Compound	System	Functional	Remark	Free-surface segregation energy from a substitutional site in bulk NiAl (negative if bound) (solute on the NiAl fracture surface) [eV]
substitutional W on the Ni sublattice at the NiAl(110)/bcc Ta(110) coincidence interface	one solute atom per 0.70 nm², matched at 2:3 surface cells, rotated by 0°, Ta strained by 0.1% and 0.1%	DFT-r2SCAN	not checked against measurements; an idealized interface, with no sites tried inside the Ta; the conductor would break within itself first	-0.10